{"formula": "cubic CrN(100) deposited on tetragonal InGaP2(100) [zincblende (110)]", "xc": "r2SCAN+rVV10", "work of interfacial separation [J/m^2]": 0.91, "minimum interfacial distance [Å]": 2.44, "interfacial dipole shift [eV]": -0.77}
{"formula": "cubic CsAu(110)/tetragonal AgGaS2(101) heterostructure", "xc": "r2SCAN+rVV10 with HSE06 band edges", "VBM of the film relative to the substrate [eV]": 0.92, "CBM of the film relative to the substrate [eV]": -0.28}
{"formula": "SiC(110) [F-43m]/cubic ZnRh2O4(110) heterostructure", "xc": "r2SCAN+rVV10 with HSE06 band edges", "VBM of the film relative to the substrate [eV]": 0.60, "CBM of the film relative to the substrate [eV]": -0.11}
{"formula": "I4/mcm KN3(100) on R-3m Al4C3(0001)", "xc": "r2SCAN+rVV10 with HSE06 band edges", "VBM of the film relative to the substrate [eV]": -2.80, "CBM of the film relative to the substrate [eV]": 0.57}
{"formula": "NbC/InGaAs2(110) contact", "xc": "r2SCAN", "specific interface energy γ_i [J/m^2]": 0.83}
{"formula": "TaN(110)/ML WS2 junction", "xc": "r2SCAN+rVV10", "unrelaxed work of adhesion [J/m^2]": 1.351, "interlayer distance [Å]": 2.514, "work function Φ of the contact [eV]": 4.363, "sheet-induced vacuum level shift [eV]": -0.046}
{"formula": "hexagonal AlB2(0001) deposited on rhombohedral Cs2O(0001)", "xc": "r2SCAN+rVV10 with HSE06 band edges", "remark": "this method failed a lab check: a barrier's change between two metals on one substrate", "Schottky barrier to the conduction band [eV]": 1.69, "Schottky barrier to the valence band [eV]": 0.57}
{"formula": "Fddd TiGe2(111) on R-3m NaInS2(10-14)", "xc": "r2SCAN+rVV10", "remark": "this method failed a lab check: work of separation", "work of interfacial separation [J/m^2]": 0.40}